calcium thioaluminate (space group I-4) was studied in a fit to the RPA's screening (on r²SCAN's bands), where its inverse range of the screening equals 1.23 Å⁻¹.
alpha-NaAlO2 (space group R-3m) was studied in r2SCAN meta-GGA, where its shear modulus equals 107 GPa and its Young's modulus equals 260 GPa.
Na2Cu2ZrS4 (space group C2/m) was studied in DD-r²SCANH with spin-orbit coupling, where its excess of the least direct gap over the band gap by DD-r2SCANH equals 0.00 eV.
Within r2SCAN meta-GGA, magnesium gallate (space group R3m) is found to have a volume of 10.2 Å³/atom.